P21/c SrNb2O6(010) on P21/m ZrSe3(001)
functional: r2SCAN+rVV10 with HSE06 band edges
valence band offset (SrNb2O6 relative to ZrSe3): -1.95 eV
conduction band offset (SrNb2O6 relative to ZrSe3): 1.62 eV

cubic CdTe(110)/monoclinic CuNbO3(110), coincidence cell 2
functional: r2SCAN+rVV10 with HSE06 band edges
valence band offset (CdTe relative to CuNbO3): 0.998 eV
conduction band offset (CdTe relative to CuNbO3): 0.0480 eV

bilayer with MoSe2 on top of HfSe2
functional: HSE06 with r2SCAN's spin-orbit shift
calculated E_g(HfSe2): 1.13 eV
calculated E_g(MoSe2): 1.79 eV

hexagonal Re(0001) deposited on tetragonal RuIn3(101)
functional: r2SCAN+rVV10
shortest nearest-neighbour distance across the interface: 2.58 Å
interface dipole potential step ΔV: 1.05 eV

cubic LaZn(110) deposited on CsCl-type NdHg(110)
functional: r2SCAN+rVV10
work of separation: 1.99 J m-2
shortest nearest-neighbour distance across the interface: 3.23 Å
work function difference (LaZn minus NdHg): -0.250 eV

tetragonal TaMoN(001) deposited on chalcopyrite MgGeP2(110)
functional: r2SCAN+rVV10
shortest nearest-neighbour distance across the interface: 2.28 Å
interface dipole potential step ΔV: -2.34 eV

tetragonal Hf2Si(101) deposited on hexagonal LaZn5(10-10)
functional: r2SCAN+rVV10
work of separation: 3.00 J m-2
shortest nearest-neighbour distance across the interface: 2.42 Å
work function difference (Hf2Si minus LaZn5): -0.642 eV

hexagonal C(0001)/stannite Ag2ZnSnS4(110)
functional: r2SCAN+rVV10 with HSE06 band edges
remark: this method failed a lab check: a barrier's change between two metals on one substrate
n-type Schottky barrier height: -0.117 eV
p-type Schottky barrier height: 1.44 eV

Ag(001) on V-terminated 211 MAX-type V2AlC(0001)
functional: r2SCAN+rVV10
work of separation: 3.14 J m-2
W_ad (capped at 2γ_metal): 2.59 J m-2
contact angle: 0 °
equilibrium interfacial distance d_0: 2.31 Å

fergusonite GdNbO4(110) deposited on α-BiTaO4(100)
functional: r2SCAN+rVV10
work of separation: 1.37 J m-2
shortest nearest-neighbour distance across the interface: 2.33 Å
interface dipole potential step ΔV: -0.982 eV

Fm-3m ZrB12(111) on Fm-3m YB12(111), fit 2
functional: r2SCAN+rVV10
work of separation: 6.64 J m-2
shortest nearest-neighbour distance across the interface: 1.77 Å
work function difference (ZrB12 minus YB12): -0.817 eV

hexagonal Zn(10-10)/trigonal SiO2(10-10)
functional: r2SCAN+rVV10 with HSE06 band edges
remark: this method failed a lab check: a barrier's change between two metals on one substrate
n-type Schottky barrier height: 3.82 eV
p-type Schottky barrier height: 4.04 eV